Formula & System & Method & Remark & Quadrupole coupling C_Q of ¹⁷O [MHz] \\
\hline
amorphous InGaZnO4 cooled from the melt at 270 K/ps & O atom (bonded to 1 In, 1 Ga and 1 Zn; 2.60 Å from the defect) at interstitial H (charge -1; as a hydroxyl; nearest metals Ga at 2.5 Å, Zn at 2.6 Å, Ga at 2.6 Å, In at 2.8 Å and Ga at 3.0 Å) & HSE06 on r²SCAN geometries & such values missed their lab check; a learned potential made the glass; metals trap two of the electrons, and in HSE06 such forms are almost never as stable as charge +1; includes a lasting rearrangement of the glass & 5.18 \\